| Compound | System | Functional | Remark | Result |
|---|---|---|---|---|
| amorphous InGaZnO4 with a low mass density of 5.24 g cm⁻³ | O atom (bonded to 1 In and 3 Zn; 3.01 Å from the defect) at an O vacancy holding one H (charge -1; as H on metal; the missing O was bonded to 1 In, 1 Ga and 1 Zn; nearest metals Zn at 1.5 Å, Ga at 1.9 Å, In at 2.2 Å, Zn at 2.7 Å and In at 3.1 Å) | r2SCAN meta-GGA | not checked against measurements; a learned potential made the glass; metals trap two of the electrons, and in HSE06 such forms are almost never as stable as charge +1; without the cell's charged background, about 0.2 eV higher per unit of positive charge; with the core hole its sign may differ | initial-state ΔBE(O 1s) vs. the O mean in the defect-free film 0.24 eV; initial-state O 1s core-level shift (CLS) from the same atom's binding energy in the pristine structure -0.14 eV |
| amorphous SiO2 surface with an OH density of 4.1 nm⁻² | reaction O-H* + MoO2Br2 → O-MoO2Br* + HBr at a full inhibitor layer of bis(dimethylamino)dimethylsilane (bound by SiMe2(NMe2)2 + H* → SiC4H12N* + C2H7N; 2.1 per nm²), less one molecule per cell,, slab cell with a surface area of 1.45 nm² | rev-vdW-DF2//r²SCAN+rVV10 | not checked against measurements; a higher saddle may lie on the way; an unconfirmed saddle; one patch of a glass that a learned potential made; the reference layer relaxed to a lower form; the slab has a lower form | E_TS relative to the separated reactants 0.14 eV; barrier height measured from the adsorbed state 0.75 eV; inhibitor-induced shift in transition-state energy (inhibited minus uninhibited surface, each at its best site) -0.01 eV |